LaZrAs₂ [R3̄m]
functional: r²SCAN
La 5d PDOS at EF (states/eV/La atom): 0.39
La 4f PDOS at EF (states/eV/La atom): 0.13
Zr 4d PDOS at EF (states/eV/Zr atom): 0.93
As 4s PDOS at EF (states/eV/As atom): 0.005
As 4p PDOS at EF (states/eV/As atom): 0.11

TlAuS₂ [P4/mbm]
functional: r2SCAN+rVV10
Tl 6s PDOS at EF (states/eV/Tl atom): 0.009
Tl 6p PDOS at EF (states/eV/Tl atom): 0.016
Au 5d PDOS at EF (states/eV/Au atom): 0.025
S 3p PDOS at EF (states/eV/S atom): 0.041

Rh₇Pd [Fm3̄m]
functional: r²SCAN
Rh 4d PDOS at EF (states/eV/Rh atom): 1.45
Pd 4d PDOS at EF (states/eV/Pd atom): 1.27

TiMnGa₂ [P4/mmm]
functional: r²SCAN
Ti 3d PDOS at EF (states/eV/Ti atom): 1.10
Mn 3d PDOS at EF (states/eV/Mn atom): 0.80
Ga 4s PDOS at EF (states/eV/Ga atom): 0.017
Ga 4p PDOS at EF (states/eV/Ga atom): 0.17

Ca₃AgC [P1̄]
functional: r²SCAN
Ca 3d PDOS at EF (states/eV/Ca atom): 0.66
Ag 4d PDOS at EF (states/eV/Ag atom): 0.024
C 2p PDOS at EF (states/eV/C atom): 0.33

Ni2PdGe2 [Immm]
functional: r²SCAN
Ni 3d PDOS at EF (states/eV/Ni atom): 0.46
Pd 4d PDOS at EF (states/eV/Pd atom): 0.23
Ge 4s PDOS at EF (states/eV/Ge atom): 0.060
Ge 4p PDOS at EF (states/eV/Ge atom): 0.31

MnRhIrGa [F4̄3m]
functional: r²SCAN
Mn 3d PDOS at EF (states/eV/Mn atom): 0.33
Rh 4d PDOS at EF (states/eV/Rh atom): 0.63
Ir 5d PDOS at EF (states/eV/Ir atom): 0.63
Ga 4s PDOS at EF (states/eV/Ga atom): 0.022
Ga 4p PDOS at EF (states/eV/Ga atom): 0.11

Sr₃In₃Al [C2/m]
functional: r²SCAN
Sr 4d PDOS at EF (states/eV/Sr atom): 0.53
In 5s PDOS at EF (states/eV/In atom): 0.031
In 5p PDOS at EF (states/eV/In atom): 0.77
Al 3p PDOS at EF (states/eV/Al atom): 0.27

rock-salt lanthanum monobismuthide
functional: r2SCAN+rVV10
La 5d PDOS at EF (states/eV/La atom): 0.070
La 4f PDOS at EF (states/eV/La atom): 0.020
Bi 6s PDOS at EF (states/eV/Bi atom): 0.00
Bi 6p PDOS at EF (states/eV/Bi atom): 0.063

TiAgIn [Cmcm]
functional: r²SCAN
Ti 3d PDOS at EF (states/eV/Ti atom): 0.75
Ag 4d PDOS at EF (states/eV/Ag atom): 0.034
In 5s PDOS at EF (states/eV/In atom): 0.016
In 5p PDOS at EF (states/eV/In atom): 0.15

TmPt₂Sn [P6₃/mmc]
functional: r²SCAN
Tm 5d PDOS at EF (states/eV/Tm atom): 0.46
Pt 5d PDOS at EF (states/eV/Pt atom): 0.19
Sn 5s PDOS at EF (states/eV/Sn atom): 0.033
Sn 5p PDOS at EF (states/eV/Sn atom): 0.50

Ti5Ta2Mo5 [C2/m]
functional: r²SCAN
Ti 3d PDOS at EF (states/eV/Ti atom): 1.29
Ta 5d PDOS at EF (states/eV/Ta atom): 1.05
Mo 4d PDOS at EF (states/eV/Mo atom): 0.79